{"compound": "Zn5TeSe4", "space_group": "I-4", "method": "r2SCAN meta-GGA", "formation enthalpy [eV per atom]": -0.78}
{"compound": "LuBi3O6", "space_group": "R-3", "method": "r2SCAN, harmonic", "min ω_opt(Γ) (r2SCAN, < 0 if imaginary) [cm⁻¹]": 35, "maximum Γ-point phonon frequency ω_max (r²SCAN, no non-analytic term correction) [cm⁻¹]": 656, "min. cell-doubling phonon freq. (r2SCAN, imaginary as negative) [cm⁻¹]": 29, "wavenumber of the largest imaginary mode at the r²SCAN level (written as negative, 0 if absent) [cm⁻¹]": 0, "r²SCAN maximum phonon frequency ω_max [cm⁻¹]": 656, "r2SCAN phonon frequency averaged over all modes [cm⁻¹]": 262}
{"compound": "Ga4SnSb2S(211) surface", "space_group": "I-42m", "method": "r2SCAN+rVV10", "surface energy [J/m2]": 0.68}
{"compound": "Ca3Sn2O7", "space_group": "Cmc2_1", "method": "phonons at Γ and the response to a field (r2SCAN)", "static dielectric constant used in AMSET": 13.5, "effective polar-optical-phonon (POP) energy [meV]": 63}